| Crystal | Symmetry | Case | Method | Result |
|---|---|---|---|---|
| CoCu | R-3m | - | PBEsol | net magnetic moment μ 0.80 μ_B/atom |
| ordered Ga0.875Al0.125Sb | Pmm2, No. 25 | - | PBEsol | cell parameter a 4.334 Å; unit-cell parameter b 8.670 Å; lattice parameter c 12.19 Å; mass per unit volume 5.397 g/cm3; mean nearest-neighbour distance 2.647 Å; smallest first-neighbour distance of antimony 2.645 Å |
| Ni2PdIn3 | Cmmm, No. 65 | under 3 GPa pressure | r2SCAN | cell parameter a 5.374 Å; unit-cell parameter b 9.137 Å; lattice parameter c 4.341 Å; mass per unit volume 8.854 g/cm3; mean nearest-neighbour distance 2.636 Å; smallest first-neighbour distance of palladium 2.650 Å |
| In2GaP3 | I-4m2, No. 119 | under biaxial strain of -2% in the (110) plane | PBEsol | volume per atom 23.1 Å³/atom |
| ordered In0.5Ga0.5P0.5As0.5 | Pmn2_1, No. 31 | +2% equibiaxial strain in (001), other strain components zero | PET-MAD-S 1.6+D3(BJ) (machine-learned potential) | E_strain 8.368 meV per atom; mean biaxial stress (tension positive) 2.696 GPa |
| ordered AgTa0.5Nb0.5O3 | R3, No. 146 | under biaxial strain of +1.5% in the (0001) plane | PBEsol | reciprocal of the direction-averaged inverse hole effective mass 2.168 m0; E_strain 3.586 meV per atom; mean biaxial stress (tension positive) 3.407 GPa |
| calcium selenate | P6_222, No. 180 | in the CaSO4 lattice | PW91 | calculated minimum direct energy gap 4.154 eV |
| HfSnS4 | - | sheet, on the lattice of TiSnS4 | AM05 | ionization potential (IP) 6.16 eV |